DFT results

- CGa2Mn2Y (No. 123), neutral gallium vacancy defect, 24 atoms per supercell: r2SCAN meta-GGA density of electronic states g(E) within roughly 0.4 eV on either side of the Fermi level 0.424 states/eV per atom, spin polarization near E_F 11.63 %, total magnetization of the cell 22.56 μ_B, maximum local spin moment 2.981 μ_B
- Ni7W (No. 187): r2SCAN+SOC (remark: doubtful: the average over energy may be far from the value at the Fermi level itself, and can even change the other way) density of electronic states g(E) within roughly 0.4 eV on either side of the Fermi level 1.234 states/eV per atom
- Ag3CoCu2 (No. 12), (100) face, 8.2 Å thin film: HSE12 density of electronic states g(E) within roughly 0.2 eV on either side of the Fermi level 0.291 states/eV per atom, spin polarization near E_F -4.14 %, maximum local spin moment 1.972 μ_B
- β-Si2U, (11-20) face, 8.0 Å thin film: DFT (PBEsol) nearest-neighbor distance averaged over all atoms 2.509 Å, slab thickness between the outermost nuclei 6.099 Å, minimum interatomic distance 2.292 Å
- In3PSi3Te8 (No. 12), dopants on mutually distant sites: r2SCAN+D3(BJ) minimum distance between the two phosphorus atoms 6.033 Å
- OSc6 (No. 162), neutral oxygen vacancy defect, 28 atoms per supercell: r2SCAN meta-GGA density of electronic states g(E) within roughly 0.4 eV on either side of the Fermi level 1.418 states/eV per atom
- PdCu2Se4 (Imma), neutral Se-on-Pd antisite, 28-atom cell: rev-vdW-DF2 density of electronic states g(E) within roughly 0.4 eV on either side of the Fermi level 0.613 states/eV per atom
- Co2Cu2NiPt3 (No. 2): DFT (PBEsol) density of electronic states g(E) within roughly 0.4 eV on either side of the Fermi level 0.890 states/eV per atom, spin polarization near E_F -51.22 %, maximum local spin moment 1.879 μ_B